[HSE06 hybrid DFT] RbKCd2As2 in P-3m1: cell length a = 4.553 Å, lattice parameter c = 10.55 Å, ρ_calc = 4.378 g/cc, nearest-neighbor distance averaged over all atoms = 2.991 Å, separation of the closest pair of atoms = 2.629 Å
[r2SCAN meta-GGA] ZnSc₂Y in P4/mmm: cell length a = 3.352 Å, lattice parameter c = 8.482 Å
[r2SCAN meta-GGA] Al₄Ni₂CoTi in P4/mmm, hafnium at the titanium position (HfTi), sublattice concentration 1/4: cell length a = 3.960 Å, lattice parameter c = 6.592 Å, mean dopant-site bond length (CN = 12) = 2.752 Å, ΔV_atom/V_atom = 1.466 %
[r2SCAN meta-GGA] Al₂InP₂As in P6₃mc, sulfur at the arsenic position (SAs), sublattice concentration 1/8: cell length a = 3.992 Å, lattice parameter c = 19.89 Å, mean dopant-site bond length (CN = 4) = 2.546 Å, ΔV_atom/V_atom = -0.402 %
[r2SCAN meta-GGA] Zr₇As₄ in P-1, phosphorus at the arsenic position (PAs) (site 4 of 4), sublattice concentration 1/16: cell length a = 3.696 Å, unit-cell parameter b = 8.320 Å, lattice parameter c = 15.12 Å, mean dopant-site bond length (CN = 8) = 2.771 Å, ΔV_atom/V_atom = -0.399 %
[DFT (PBEsol)] Sc4BiTe2Se in P2/m, S substituting for Se, 1 in 4: cell length a = 7.029 Å, unit-cell parameter b = 4.023 Å, lattice parameter c = 7.053 Å, mean dopant-site bond length (CN = 6) = 2.535 Å, ΔV_atom/V_atom = -0.597 %
[r2SCAN meta-GGA] CsCl-type InRh, nickel at the rhodium position (NiRh), x_Ni = 12.5%: cell length a = 3.196 Å, mean dopant-site bond length (CN = 8) = 2.745 Å, ΔV_atom/V_atom = -0.743 %
[r2SCAN meta-GGA] La₄Si₃ in I-43d, calcium at the lanthanum position (CaLa), x_Ca = 3.12%: cell length a = 9.339 Å, mean dopant-site bond length (CN = 9) = 3.383 Å, ΔV_atom/V_atom = -0.242 %
[r2SCAN meta-GGA] Al₂Ag₂SSe₃ in C2, phosphorus at the sulfur position (PS), sublattice concentration 1/4: cell length a = 12.31 Å, unit-cell parameter b = 6.023 Å, lattice parameter c = 5.818 Å, mean dopant-site bond length (CN = 4) = 2.367 Å, ΔV_atom/V_atom = -0.126 %
[r2SCAN meta-GGA] CSiO₄ in P2₁: cell length a = 4.464 Å, unit-cell parameter b = 4.295 Å, lattice parameter c = 6.158 Å
[r2SCAN meta-GGA] Mo₃Ta₄ in R-3m: cell length a = 4.560 Å, lattice parameter c = 19.70 Å
[r2SCAN meta-GGA] monoclinic TaBiBa₂O₆, rubidium at the barium position (RbBa), sublattice concentration 1/8: cell length a = 10.47 Å, unit-cell parameter b = 6.046 Å, lattice parameter c = 6.092 Å, mean dopant-site bond length (CN = 5) = 3.028 Å, ΔV_atom/V_atom = -0.447 %
[r2SCAN meta-GGA] Co3CuN in Pm-3m, B substituting for N, 1 in 8: cell length a = 3.735 Å, mean dopant-site bond length (CN = 6) = 1.885 Å, ΔV_atom/V_atom = 0.801 %
[DFT (PBEsol)] Cu₇Cr in Fm-3m, iron at the chromium position (FeCr), sublattice concentration 1/4: cell length a = 7.197 Å, mean dopant-site bond length (CN = 12) = 2.521 Å, ΔV_atom/V_atom = -0.659 %
[DFT (PBEsol)] TiWMoCo5 in Amm2: cell length a = 4.145 Å, unit-cell parameter b = 5.179 Å, lattice parameter c = 8.877 Å, ρ_calc = 10.85 g/cc, nearest-neighbor distance averaged over all atoms = 2.459 Å, avg. distance from Mo to its 12 NNs = 2.582 Å
[DFT (PBEsol)] BaSi₂ in Pnma, iridium at the silicon position (IrSi) (site 2 of 3), sublattice concentration 1/16: cell length a = 8.650 Å, unit-cell parameter b = 6.658 Å, lattice parameter c = 11.49 Å, mean dopant-site bond length (CN = 3) = 2.450 Å, ΔV_atom/V_atom = -0.505 %
[r2SCAN meta-GGA] Bi₂ScSbSe₆, arsenic at the selenium position (AsSe) (site 2 of 6) in a sheet, sublattice concentration 1/24: cell length a = 4.021 Å, unit-cell parameter b = 7.093 Å, vertical height h between the lowest and highest atoms = 6.816 Å, mean dopant-site bond length (CN = 6) = 2.929 Å, relative change in area per atom = -0.525 %
[r2SCAN+D3(BJ)] Sn₂GeS₂Se₄ in C2/m, vanadium at the tin position, sublattice concentration 1/6: cell length a = 13.70 Å, unit-cell parameter b = 3.672 Å, lattice parameter c = 8.761 Å, mean dopant-site bond length (CN = 6) = 2.460 Å, ΔV_atom/V_atom = -1.823 %
[r2SCAN meta-GGA] GaTi₂N in P6₃/mmc, indium at the titanium position (InTi), x_In = 6.25%: cell length a = 3.014 Å, lattice parameter c = 13.37 Å, mean dopant-site bond length (CN = 3) = 2.463 Å, ΔV_atom/V_atom = 1.989 %
[r2SCAN meta-GGA] Al₃Ag₄ in I4mm, silicon at the aluminum position (SiAl) (site 1 of 3), sublattice concentration 1/15: cell length a = 2.853 Å, lattice parameter c = 28.57 Å, mean dopant-site bond length (CN = 12) = 2.861 Å, ΔV_atom/V_atom = -0.139 %
[r2SCAN meta-GGA] covellite CuS in P6₃/mmc, phosphorus at the sulfur position (PS) (4-fold site), x_P = 16.7%: cell length a = 3.746 Å, lattice parameter c = 16.41 Å, mean dopant-site bond length (CN = 4) = 2.241 Å, ΔV_atom/V_atom = -1.042 %
[rVV10] α-As2Te3 in C2/m, Be substituting for Te (site 2 of 3), 1 in 18: cell length a = 14.55 Å, unit-cell parameter b = 4.058 Å, lattice parameter c = 10.34 Å, mean dopant-site bond length (CN = 5) = 2.493 Å, ΔV_atom/V_atom = -0.767 %
[HSE06 hybrid DFT] GeSiN₂O in Pc, fluorine at the oxygen position (FO) (next to 1 Ge and 1 Si), sublattice concentration 1/8: cell length a = 5.118 Å, unit-cell parameter b = 8.138 Å, lattice parameter c = 5.736 Å, mean dopant-site bond length (CN = 2) = 2.020 Å, ΔV_atom/V_atom = 0.943 %
[HSE06 hybrid DFT] GeSe₂ in I-42d, tungsten at the germanium position (WGe), sublattice concentration 1/10: cell length a = 6.011 Å, lattice parameter c = 9.673 Å, mean dopant-site bond length (CN = 4) = 2.355 Å, ΔV_atom/V_atom = 1.582 %
[DFT (PBEsol)] Sr3Au2Zn2As4 in C2/m: cell length a = 7.572 Å, unit-cell parameter b = 4.377 Å, lattice parameter c = 15.52 Å, ρ_calc = 7.020 g/cc, nearest-neighbor distance averaged over all atoms = 2.717 Å, avg. distance from Sr to its 12 NNs = 3.328 Å
[r2SCAN meta-GGA] Ir₂SrB₂ in Fddd, carbon at the boron position (CB), sublattice concentration 1/12: cell length a = 6.049 Å, unit-cell parameter b = 9.415 Å, lattice parameter c = 10.69 Å, mean dopant-site bond length (CN = 4) = 2.074 Å, ΔV_atom/V_atom = -0.483 %
[r2SCAN meta-GGA] K₅F₄Cl in R-3m, barium at the potassium position (BaK) (site 2 of 3), sublattice concentration 1/15: cell length a = 3.945 Å, lattice parameter c = 48.78 Å, mean dopant-site bond length (CN = 6) = 2.836 Å, ΔV_atom/V_atom = 4.976 %
[r2SCAN meta-GGA] Si₅CGe₄ in I-4, boron at the silicon position (BSi) (next to 1 C), sublattice concentration 1/15: cell length a = 8.276 Å, lattice parameter c = 5.255 Å, average nearest-neighbor distance at the doped site = 1.677 Å, ΔV_atom/V_atom = -2.537 %
[r2SCAN+D3(BJ)] Zr₃HfSeTe₇ in Pm, bismuth at the tellurium position (BiTe) (site 5 of 7), sublattice concentration 1/14: cell length a = 6.831 Å, unit-cell parameter b = 3.946 Å, lattice parameter c = 13.35 Å, mean dopant-site bond length (CN = 3) = 2.998 Å, ΔV_atom/V_atom = -1.021 %
[r2SCAN meta-GGA] Sn₇Pd₄Sr₃ in P-1, gold at the palladium position (AuPd) (5-fold site), sublattice concentration 1/8: cell length a = 4.612 Å, unit-cell parameter b = 8.968 Å, lattice parameter c = 9.174 Å, mean dopant-site bond length (CN = 5) = 2.835 Å, ΔV_atom/V_atom = 0.753 %
[r2SCAN meta-GGA] γ-MoC: cell length a = 2.911 Å, lattice parameter c = 2.818 Å [experiment: a = 2.898, c = 2.809 Å (γ, hexagonal, possibly oxygen-stabilised)]
[HSE06 hybrid DFT] TiHfGe₂O₈ in Pm, sulfur at the oxygen position (SO) (site 1 of 8), x_S = 12.5%: cell length a = 4.623 Å, unit-cell parameter b = 3.072 Å, lattice parameter c = 9.448 Å, ΔV_atom/V_atom = 7.859 %